We ran DFT-r2SCAN on SrLaGa3O7 (Cmm2) and found that its modulus of elasticity in shear is 47 GPa and its modulus of elasticity is 123 GPa.
When α-CoV2O6 (C2/m) is calculated with r2SCAN+U, the modulus of elasticity in shear is 39 GPa and the modulus of elasticity is 96 GPa.
When tetragonal SrMg$_2$Al$_2$N$_4$ (P4/m, no. 83) is calculated with DFT-r2SCAN, the modulus of elasticity in shear is 83 GPa and the modulus of elasticity is 206 GPa.
When hexagonal Lu$_2$ZnGa$_2$O$_7$ (P6$_3$mc, no. 186) is calculated with DFT-r2SCAN, the modulus of elasticity in shear is 72 GPa and the modulus of elasticity is 192 GPa.
When tetragonal Ta$_5$SeS$_2$ (P4/nmm, no. 129) is calculated with r2SCAN+D4, the modulus of elasticity in shear is 47 GPa and the modulus of elasticity is 117 GPa.
When trigonal AgPt$_2$IrSe$_6$ (P-31m, no. 162) is calculated with r2SCAN+rVV10, the modulus of elasticity in shear is 23 GPa and the modulus of elasticity is 60 GPa.
We ran DFT-r2SCAN on tetragonal W$_5$Si$_3$ (P4/nmm, no. 129) and found that its modulus of elasticity in shear is 177 GPa and its modulus of elasticity is 436 GPa.
When KWO3 (Pm-3m) is calculated with DFT-r2SCAN, the modulus of elasticity in shear is 137 GPa and the modulus of elasticity is 342 GPa.
We ran DFT-r2SCAN on orthorhombic WB (Pnma, no. 62) and found that its modulus of elasticity in shear is 155 GPa and its modulus of elasticity is 406 GPa. In the lab, WB (β, orthorhombic Bf CrB-type, Cmcm) shows a Young's modulus of 608 GPa.
We ran r2SCAN+U+rVV10 on tetragonal VMoO$_5$ (P4/n, no. 85) and found that its modulus of elasticity in shear is 37 GPa and its modulus of elasticity is 83 GPa.
We ran r2SCAN+rVV10 on YGa6Sb3Se6 (P63mc) and found that its modulus of elasticity in shear is 25 GPa and its modulus of elasticity is 62 GPa.
When orthorhombic CaFe$_4$(AsO$_4$)$_2$(SO$_4$)$_4$ (Fddd, no. 70) is calculated with r2SCAN+rVV10, the modulus of elasticity in shear is 44 GPa and the modulus of elasticity is 114 GPa.
We ran DFT-r2SCAN on triclinic Er$_2$ZrNi$_2$ (P-1, no. 2) and found that its modulus of elasticity in shear is 19.6 GPa and its modulus of elasticity is 54.4 GPa.
When rhombohedral BaThSbS (R3m, no. 160) is calculated with r2SCAN+rVV10, the modulus of elasticity in shear is 33 GPa and the modulus of elasticity is 85 GPa.
We ran DFT-r2SCAN on monoclinic Ni$_{35}$IrTe$_{24}$ (Pm, no. 6) and found that its modulus of elasticity in shear is 35 GPa and its modulus of elasticity is 91 GPa.
We ran DFT-r2SCAN on monoclinic Al$_{17}$P$_{18}$H$_3$ (Cm, no. 8) and found that its modulus of elasticity in shear is 45 GPa and its modulus of elasticity is 114 GPa.
We ran DFT-r2SCAN on tetragonal HfAu$_2$ (I4/mmm, no. 139) (no spin) and found that its modulus of elasticity in shear is 33.5 GPa and its modulus of elasticity is 94.4 GPa.
We ran DFT-r2SCAN on GdCd11O7NS4 (P1) and found that its modulus of elasticity in shear is 16 GPa and its modulus of elasticity is 44 GPa.
When Cu7Si6O18 (R3) is calculated with DFT-r2SCAN, the modulus of elasticity in shear is 34 GPa and the modulus of elasticity is 89 GPa.
When tetragonal Ni$_2$RhPt (P4/mmm, no. 123) is calculated with DFT-r2SCAN, the modulus of elasticity in shear is 98 GPa and the modulus of elasticity is 257 GPa.
We ran r2SCAN+U+rVV10 on LiTiV2F15 (P21) and found that its modulus of elasticity in shear is 16 GPa and its modulus of elasticity is 39 GPa.
We ran DFT-PBEsol on Ti2IrSn (I4/mmm) and found that its modulus of elasticity in shear is 60 GPa and its modulus of elasticity is 157 GPa.
When monoclinic VMoC (P2$_1$/c, no. 14) is calculated with DFT-r2SCAN, the modulus of elasticity in shear is 145 GPa and the modulus of elasticity is 373 GPa.
When tetragonal In$_4$As$_3$S (I-42m, no. 121) is calculated with r2SCAN+rVV10, the modulus of elasticity in shear is 12 GPa and the modulus of elasticity is 34 GPa.